First-principles data

Task: estimate the r2SCAN with semicore states result for a Ga atom (bonded to 4 O at 1.82 to 1.89 Å) (the 4th highest in coupling of 5 such) in amorphous oxide of In and Ga in the atomic ratio 1:5 (pristine, quenched model 6) (remark: such values missed their lab check; a learned potential made the glass).
Answer: C_Q(⁷¹Ga) -16.9 MHz

Q: What does PBEsol ΔSCF on r2SCAN+rVV10 geometries give for a surface O atom (bonded to 2 Al, and to Hf of the adsorbate; accepting an H bond from O; level with the adsorbate-free surface's top heavy atom) beside the adsorbed product of the step O-H* + Hf(NEtMe)4 → O-Hf(NEtMe)3* + HNEtMe on hydroxylated α-Al2O3(0001), with 15.3 bridging OH per nm² (coverage 0.73 per nm²) (remark: its lab check passed, but had no case like this; the product may have lower forms)?
A: The binding energy offset of the oxygen 1s photoemission peak from the substrate's own peak is -0.75 eV.

Q: What does r2SCAN on r2SCAN+rVV10 geometries give for a substrate-free HfO₂ film 6 cation layers thick, cut parallel to the (1̄11) plane of the monoclinic P21/c crystal (both faces carrying 2 H₂O each, Y-doped (2 Y for Hf, 1 V_O) per 44 Å² cell, dopants in the middle of the film) (remark: not checked against measurements; sensitive to the arrangement of H)?
A: The doping-induced change in vacuum-level offset (absolute value) is 0.50 eV.

Q: What does harmonic transition-state theory on rev-vdW-DF2 give for the reaction MoO2(acac)2* → MoO2(CH3C(O)CHC(CH2)O)(acac)* + H* on Mo(321) precovered with 5.4 CO per nm² (1.67 nm² cell, acac: acetylacetonate) (remark: this method missed its lab check on clean surfaces' barriers; the surface itself rearranges; the layer rearranges into a higher form than its reference, and a lower one may exist; may be too fast, as any rise to the separated fragments isn't counted)?
A: The log10 of the forward rate constant in s⁻¹ at 200 °C is 3.4, the log10 of the forward rate constant in s⁻¹ at 300 °C is 5.0, the log10 of the forward rate constant in s⁻¹ at 400 °C is 6.2 and the common logarithm of the reaction probability per surface collision from the gas phase at 300 °C, layer blocking not included is 0.0.

Task: estimate the r2SCAN+rVV10 result for a stepped Au(100) surface with a single In adatom at a close-packed step (remark: this method missed its lab check on metal adatoms).
Answer: step-foot adsorption energy, E_ads = E(slab+atom) − E(slab) − E(atom) -3.635 eV

Task: estimate the rev-vdW-DF2 result for adsorbed SiCl on the (100) surface of rhodium (supercell area of 1.16 nm²) (remark: at best metastable in rev-vdW-DF2; a forced packing, past saturation).
Answer: Φ at 11.2 adsorbates per nm² 5.13 eV and average net Bader charge on each adsorbate at 11.2 nm^-2 0.81 e

Q: What does DFT-r2SCAN give for a Ga atom (bonded to 4 O; 3.65 Å from the defect) at an O vacancy holding one H (charge +1; as H on metal; the missing O was bonded to 2 Ga and 1 Zn; nearest metals Ga at 1.8 Å, Zn at 2.1 Å, Ga at 2.8 Å, Zn at 2.9 Å and Ga at 3.2 Å) in amorphous oxide of Ga and Zn in the atomic ratio 1:1 (remark: not checked against measurements; a learned potential made the glass; without the cell's charged background, about 0.2 eV higher per unit of positive charge; with the core hole its sign may differ)?
A: The initial-state Ga 1s core-level binding energy shift relative to the Ga average in the defect-free film is 0.65 eV and the change in the atom's initial-state Ga 1s binding energy on introducing the defect is -0.04 eV.

Q: What does TASK on r2SCAN geometries give for the F-43m phase of BP with C-for-B substitution at 3.12% of the B positions (doping level 1.3×10²¹ cm⁻³) (periodic neutral impurities, r2SCAN lattice of the undoped host, spin-orbit coupling neglected) (remark: not checked against measurements)?
A: The Fermi level position above the conduction band edge of the undoped host in the rigid-band approximation (RBA) at the same electron count is 0.318 eV and the density of states at the Fermi energy for a rigid-band model of the pristine host with equal electron density is 6.4e+21 per eV per cm³.

Q: What does ωB97X-D3(BJ) give for the gas-phase adduct of WOF₄ with CH₃CH₂OH preceding protonolysis to WO(CH₃CH₂O)F₃ and HF (spin singlet)?
A: The S_rel (298 K, 1 bar, separated reactants as zero) is -155.3 J/(mol K) and the overall charge on the first reactant's atoms by Hirshfeld (stockholder) partitioning is -0.22 e.

Task: estimate the LAK on r2SCAN geometries result for a Zn atom (neighbours O at 1.89 and 1.97 Å; H at 1.58 Å; nearest metal Zn at 3.16 Å; 1.58 Å from the defect) at an O vacancy with one H 2.4 Å away (charge 0; as H on metal; the missing O was bonded to 1 Ga and 3 Zn; the metals nearest to the vacant site are Ga at 1.7 Å, Zn at 2.1 Å, Zn at 2.1 Å, Zn at 2.5 Å and Ga at 3.2 Å) in amorphous Ga-Zn oxide (Ga:Zn = 1:5) (remark: a learned potential made the glass; this form is never the stable one in HSE06).
Answer: spin-up minus spin-down s-electron count in the atomic PAW sphere -0.004 electrons, p-projected spin density integrated over the atomic PAW sphere 0.010 electrons and d-orbital spin population in the atom's PAW sphere 0.011 electrons

Task: estimate the harmonic transition-state theory on r2SCAN+rVV10//rev-vdW-DF2 result for the reaction Ti(N(CH3)2)2Cl2* → Ti(N(CH3)2)Cl2* + N(CH3)2* on Al-terminated γ-TiAl(110) precovered with 17.5 Al per nm² (supercell area of 1.37 nm²) (remark: the same calculation in rev-vdW-DF2 missed its lab check on clean surfaces' barriers; the energy of spin polarization is rev-vdW-DF2's; the slab's lower magnetic state isn't used; may be too fast, as any rise to the separated fragments isn't counted).
Answer: log10 of the forward rate constant in s⁻¹ at 200 °C 8.8, log10 of the forward rate constant in s⁻¹ at 300 °C 9.7, log10 of the forward rate constant in s⁻¹ at 400 °C 10.3 and log10 of the reaction probability per gas-surface collision at 300 °C 0.0

Q: What does ωB97M-V/C-PCM//B3LYP-D4 give for the Si-Si bond of the silicon cluster model SiF₃-SiF₃ undergoing oxidation by HO₂⁻ in aqueous solution (3 extra explicit H2O, [etchant] = 1 M, multistep oxidation pathway) (remark: this method missed its lab check)?
A: The free energy of activation ΔG_act (25 °C, max. rise from reactants or any prior minimum) is 34.5 kJ/mol and the log10(k_Eyring/s⁻¹) per bond at 25 °C with 1 mol/L etchant is 6.8.

Q: What does LDA on PBEsol geometries give for randomly placed I atoms on Ir sites in iridium (Ir) (space group Fm3̄m) (c = 5.8/100 per lattice site)?
A: The g(EF), electronic density of states per atom at the Fermi level is 0.94 states/(eV atom).

Q: What does ωB97X-D3(BJ) give for the bimolecular gas-phase exchange WHCl₅ + SiH₄ → WH₂Cl₄ + SiH₃Cl?
A: The W-H bond length in the first product (bond formed by the reaction) is 1.66 Å, the Mayer bond index for the W-H bond formed in the first product is 0.90, the first product's Hirshfeld charge on tungsten is 0.48 e, the d(Si–Cl) of the new bond in the second product is 2.05 Å, the second-product Mayer bond order for the newly created Si–Cl bond is 1.13 and the charge on the silicon centre in the second product by Hirshfeld partitioning is 0.34 e.

Q: What does HSE06-D3(BJ)//r2SCAN+rVV10 give for the etch step (*N)3SiF + HF(g) → (*N)2SiF2 + *NH (HF breaking the Si-N back bond, with a neighbouring group of the surface as the proton's relay) on amorphous Si3N4 with 4.3 NH2 and 4.3 NH per nm² (at the Si that starts bonded to F at 1.61, N at 1.74, N at 1.74 and N at 1.75 Å, whose 1.74 Å bond breaks, 1.16 nm² cell) (remark: not checked against measurements; its edge-sharing tetrahedra may be unusually reactive; one patch of a glass that a learned potential made; one site of one small amorphous model; the surface is metastable, as it has a lower form)?
A: The ΔE_rxn from isolated reactants to product is -1.06 eV.

Task: estimate the r2SCAN with HSE06 band edges result for the point defect Sr_{B} in c-boron monophosphide (remark: not converged with the cell's size; this method missed its lab check).
Answer: E(+/0) - E_VBM 0.51 eV, E_CBM - E(+/0) 1.45 eV, E(0/−) - E_VBM 1.18 eV and E_CBM - E(0/−) 0.79 eV

Task: estimate the DFT-HSE06 result for a regular Si-Si bond with added 2 Cl near the interface of nitrided SiO2 on Si(001) (1.2 Å into the Si from interface 1) (remark: one site in one model; this method missed its lab check).
Answer: isotropic 29Si hyperfine splitting constant of the atom bearing the most spin density, in the -1 charge state -138.0 MHz

Q: What does DFT-r2SCAN give for the (Hᵢ–V_{Ga}) defect complex in gallium monoarsenide (GaAs) (ground-state structure at each charge state q)?
A: The relaxation volume ΔV_rel of the -1 charge state, Fermi energy at the valence band edge is -7.5 Å3, the relaxation volume of the defect with charge -1, electron chemical potential at the CBM is -25.3 Å3, the min. slope of formation energy vs. (001) biaxial tensile strain across orientational variants of the defect, q = -1, EF = VBM is 14 meV/%, the (dE_f/dε_∥)_max over orientations, (001) biaxial strain, tension positive, q = -1, EF = E_VBM is 51 meV/%, the strain derivative of the defect formation energy for uniaxial stress along [110] (tensile strain positive), charge state -1, EF at the VBM, minimum over defect orientations is -9 meV/% and the max ∂E_form/∂ε for [110] uniaxial stress, tension positive, maximum taken over orientations, charge state q = -1, εF = VBM is 41 meV/%.

Task: estimate the DFT-HSE06 result for Si on C's site near the interface of nitrided SiO2 on the polar faces of 4H-SiC (3.1 Å into the 4H-SiC from interface 2, the C face, (000-1), of 4H-SiC against nitrided SiO2, at a site bonded to 4 Si) (remark: one site in one model; a metastable level; includes a wider rearrangement of the stack; not converged with the cell's size; this method missed its lab check).
Answer: thermodynamic charge-state transition energy (+4/+3) measured from the valence band top of 4H-SiC 0.29 eV, E_CBM − ε(+4/+3) in 4H-SiC 2.85 eV, E(+4/+3) − EV, with EV of amorphous SiO₂ 2.59 eV and separation between the amorphous SiO₂ conduction-band edge and the +4/+3 trap level, EC − Et 4.88 eV

Task: estimate the DFT-PBEsol result for Nb_4 cluster on the clean GaN(101̄0) surface (lowest-energy structure found, unreacted with the surface) (remark: the same calculation in r2SCAN+rVV10 missed its lab check; the intact adatom is only metastable; the flat form isn't level).
Answer: island binding energy per atom with respect to well-separated adatoms (> 0 if bound) 0.58 eV and energy cost of splitting off one atom as an isolated adatom 0.99 eV

Task: estimate the HISS result for missing O atom with F added, near the boundary of amorphous HfO₂ on amorphous SiO₂ (model 2) (depth in a-HfO₂ = 1.0 Å, relative to interface 1) (remark: one site in one model; a lower structure may be missing; not checked against measurements).
Answer: passivation reaction energy referenced to F₂ molecules, with the Fermi level at mid-gap of amorphous HfO₂ (negative = exothermic) -5.34 eV and ΔE_pass for HF → passivated defect + 1/2 H₂, EF at midgap of a-HfO₂ (negative = exothermic) -2.30 eV

Task: estimate the DFT-r2SCAN result for an O atom (bonded to 1 In and 2 Ga; 3.65 Å from the defect) at an O vacancy (charge +2; the missing O was bonded to 1 In and 2 Ga; nearest metals Ga at 1.8 Å, In at 2.1 Å, Ga at 2.6 Å, Ga at 3.2 Å and In at 3.3 Å) in amorphous oxide of In and Ga in the atomic ratio 1:2 (remark: not checked against measurements; a learned potential made the glass; includes a lasting rearrangement of the glass; without the cell's charged background, about 0.2 eV higher per unit of positive charge; with the core hole its sign may differ).
Answer: initial-state O 1s core-level binding energy shift relative to the O average in the defect-free film 0.12 eV and change in the atom's initial-state O 1s binding energy on introducing the defect 0.07 eV

Task: estimate the PBEsol on HSE06 geometries result for the (Ta_{Zr}–N_{O}) defect complex in monoclinic zirconium(IV) oxide (charge -1, spin 1/2, on the O site with 4 Zr at a mean 2.21 Å, about C1 symmetry, nucleus: Zr with 6 O at 2.07 to 2.32 Å and 1 N at 2.19 Å, 3.26 Å from the atom with the most spin).
Answer: Voronoi spin population of the atom 0.080 electrons

Q: What does DFT-HSE06 give for La on Hf's site next to a vacancy of O in HfO2 (space group Pca21) (in its lowest form at each charge) (remark: not checked against measurements)?
A: The minimum principal component of the elastic dipole tensor, charge state +1, Fermi level at the valence band maximum (positive for expansion) is 8.3 eV, the middle of the three eigenvalues of the elastic dipole P, charge state q = +1, Fermi level pinned at the VBM, P > 0 for expansion is 12.5 eV and the largest principal value of the elastic dipole tensor in charge state +1 with the Fermi level at the VBM (positive for lattice expansion) is 14.5 eV.